Compound & Space group & System & Theory & Remark & Result \\
\hline
m-ZrO₂ (1̄01) slab in vacuum (P21/c, 8 cation layers) & - & with 3 HF taken up on each face per 35 Å² cell & r2SCAN+rVV10 & the same calculation in HSE06 missed its lab check; sensitive to the arrangement of H; the k-mesh can miss a band edge & mean bulk-based ionization potential (IP) of the top and bottom surfaces 7.97 eV \\
NbPd₂ & Immm, orthorhombic & axes a < b < c & PBEsol + Boltzmann transport with electron-phonon scattering & the same calculation in r2SCAN missed its lab check on Hall coefficients for a constant mean free path; so anisotropic that a polycrystal's value can lie far from the mean & low-field Hall coefficient R0 for H ∥ a at T = 295 K 0.958 ×10⁻¹⁰ m³/C; weak-field ordinary Hall coefficient at 295 K with the magnetic field along the b axis -0.364 ×10⁻¹⁰ m³/C; normal Hall coefficient at 295 K in a weak magnetic field parallel to c (negative for n-type conduction) 1.15 ×10⁻¹⁰ m³/C; direction-averaged ordinary low-field Hall coefficient RH at 295 K (negative for electrons) 0.582 ×10⁻¹⁰ m³/C; phonon-limited Hall mobility at 295 K from direction-averaged transport coefficients 5.3 cm²/(V s) \\
wurtzite CoO(0001) with 5.7 bridging OH per nm² (a model of cobalt's native oxide) & - & tricarbonyl(trimethylenemethane)ruthenium adsorbed on a full inhibitor layer of acetic acid (bound by AcOH + OH* → C2H3O2* + H2O; 5.7 per nm²), less one molecule per cell,, 1.40 nm² cell & optB88-vdW//r2SCAN+rVV10 & not checked against measurements; this method nearly closes the oxide's gap & energy of molecular adsorption, with negative values meaning bound -0.87 eV \\
clean (0001) surface of ruthenium & - & reaction [C2H5O]* + RuCp2 → C5H5* + [C2H5O]Ru(C5H5) (RuCp2 = bis(cyclopentadienyl)ruthenium) at a full inhibitor layer of ethanol (bound by EtOH → C2H5O* + ½ H2; 5.7 per nm²), 1.57 nm² cell & rev-vdW-DF2//r2SCAN+rVV10 & not checked against measurements & reaction energy from the separated reactants to the separated products 1.51 eV \\
amorphous In-Ga-Zn-O (In:Ga:Zn = 1:2:1) & - & Ga atom (bonded to 5 O; 3.79 Å from the defect) at an O vacancy (charge 0; the missing O was bonded to 3 Ga; nearest metals Ga at 1.6 Å, Ga at 1.6 Å, Ga at 2.4 Å, Ga at 3.2 Å and Zn at 3.4 Å) & DFT-r2SCAN & not checked against measurements; a learned potential made the glass; with the core hole its sign may differ & initial-state gallium 1s core-electron binding energy minus its mean value in the film without defects 0.22 eV; initial-state ΔBE(Ga 1s) vs. the same atom without the defect -0.02 eV \\
fcc Rh(110) with a flat, clean surface & - & primitive surface cell & LAK + Boltzmann transport & the same calculation in r2SCAN missed its lab check & complement of the specularity parameter, 1 - p (0 for specular scattering) 0.536; thickness-normalized surface resistivity contribution, Δρ·t per surface, thick film, current-direction average 3.19 μΩ cm nm; thickness-normalised excess resistivity Δρ·d for one surface of a thick film, current in the [11̄0] direction 2.54 μΩ cm nm; thickness-normalised excess resistivity Δρ·d for one surface of a thick film, current in the [001] direction 3.84 μΩ cm nm; drift-momentum loss fraction 1 − p on electron scattering, as calculated before relaxation (specular = 0) 0.621; Δρ·d per surface, thick-film limit, p = 0 5.95 μΩ cm nm \\
the aqueous cleavage of the Si-N bond of Si(OH)3-N(CH3)2 (a cluster model of SiCN) by HF2⁻ & - & 3 further explicit waters, etchant at 1 mol/L, associative path & ωB97M-V/SMD//B3LYP-D4 & this method missed its lab check & ΔG(separated reactants → reactant complex) at 25 °C -8.5 kJ/mol; ΔG‡(TS1) vs. separated reactants (Si–F formation, 25 °C) 14.7 kJ/mol; G_rel of the intermediate (adduct, 25 °C, separated reactants as reference) -45.0 kJ/mol; Gibbs free energy of TS2 (Si–N bond cleavage with H transfer) relative to the separated reactants at 25 °C -36.7 kJ/mol; G(product complex) − G(separated reactants) at 25 °C -70.4 kJ/mol \\
dissociative ionization of gas-phase HCOF by electron impact to give FCO⁺ + H + 2e⁻ & - & - & PBE0-D3(BJ)//ωB97X-D3(BJ) & not checked against measurements & thermodynamic threshold (T = 0 K) 13.62 eV \\
gas-phase dissociative electron attachment e⁻ + FeCpH(CO)2 → FeH(CO)2 + Cp⁻ & - & - & B2GP-PLYP-D3(BJ)//ωB97X-D3(BJ) & not checked against measurements; the double hybrid and the other functionals disagree; a ground state's spin is unsure; spin-contaminated & thermodynamic threshold (T = 0 K) 3.61 eV \\
D024 TiPt₃ & - & r2SCAN structure & HSE06 + Boltzmann transport with a constant relaxation time & the same calculation in r2SCAN missed its lab check on Hall coefficients for a constant mean free path & low-field Hall coefficient R0 for H ∥ a at T = 295 K 120 ×10⁻¹⁰ m³/C; normal Hall coefficient at 295 K in a weak magnetic field parallel to c (negative for n-type conduction) 247 ×10⁻¹⁰ m³/C; direction-averaged ordinary low-field Hall coefficient RH at 295 K (negative for electrons) 163 ×10⁻¹⁰ m³/C \\
Si & - & interstitial Ti atom, charge +1, spin 3/2, about Td symmetry, nucleus: Si with 4 Si at 2.35 to 2.42 Å and 1 Ti at 2.77 Å, 2.77 Å from the atom with the most spin, mean of 6 alike & r2SCAN on HSE06 geometries & - & integrated spin magnetization in the atom's Voronoi volume 0.116 electrons \\
MoOCl₂ adsorbed on the Mo (111) facet & - & - & optB88-vdW//rev-vdW-DF2 & the same calculation in rev-vdW-DF2 missed its lab check & adsorption energy (negative values indicate binding) -6.46 eV; energy of formation from Mo(s), HCl(g), H₂O(g) and H₂(g) -5.69 eV \\